Simulation summary

crystal	symmetry	system	functional	remark	ionization potential [eV]
IrAsTe (010) surface	No. 29	6.2-Å-thick slab	r²SCAN	-	5.28
ordered In0.75Ga0.25P0.5Sb0.5 (11-20) surface	No. 160	4.3-Å-thick slab	LDA	-	5.29
CaPb2Te3 (calcium lead telluride)	No. 164	(11-20)-oriented surface, 11.3-Å-thick slab	r²SCAN	-	4.65
Bi5SbS3Te6	-	neutral S vacancy (site 2 of 3) in a sheet, 30-atom cell	PBEsol	doubtful	4.77
KNa2P (potassium sodium phosphide)	No. 225	(110)-oriented surface, 5.1-Å-thick slab	HSE06	-	2.43
LiO2 (lithium oxide)	No. 205	(001)-oriented surface, 9.6-Å-thick slab	PBEsol+D3(BJ)	-	4.75
Cs2PbSbH (010) surface	No. 11	7.0-Å-thick slab	PBEsol	-	3.15
Na5InS4 (sodium indium sulfide)	No. 11	(001)-oriented surface, 15.6-Å-thick slab	PBEsol	-	4.17
rock salt SrPo (001) surface	-	16.9-Å-thick slab	r²SCAN	-	4.56
In2Ga2PSb3	P3m1	(11-20) surface, 6.5 Å film	EV93	-	4.67
SrCaNI (11-20) surface	No. 166	9.6-Å-thick slab	MS0	-	3.29
CaMgP2Se6	No. 146	freestanding sheet, number of layers: 2	rVV10	-	6.26
TeSe2	-	sheet	LDA	-	5.29
Ag2SnSe3 (silver tin selenide)	No. 36	(010)-oriented surface, 3.7-Å-thick slab	PBEsol	-	5.09
Sr2TiO3F2 (100) surface	No. 129	9.4-Å-thick slab	PBEsol	-	5.39
CdNiF4 (cadmium nickel fluoride)	-	(010) surface slab, thickness ≈ 10 Å, indexed as {110} in the underlying tetragonal cell	r²SCAN	-	6.88
Ca2PF (010) surface	No. 59	10.6-Å-thick slab	HSE06	-	2.44
AgBS2	C2/c	(001) surface, 4.6 Å film	HSEsol	-	6.84
In2ZrTe3 (indium zirconium telluride)	No. 12	(010)-oriented surface, 6.4-Å-thick slab	HSEsol	-	4.71
Si3CSn2	Cm	(010) surface, 3.8 Å film	MS1	-	4.93
CaHOAt	C2/m	(010) surface, 8.3 Å film	r²SCAN	-	5.83
AuGaSe2	I-42m	(101) surface, 5.1 Å film	WC	-	5.72
CsZnAs (cesium zinc arsenide)	No. 12	(010)-oriented surface, 10.4-Å-thick slab	LDA+U	-	3.57
ordered Mg0.4Zn0.6S0.8Se0.2 (100) surface	No. 119	7.8-Å-thick slab	PBEsol+D3(BJ)	-	5.90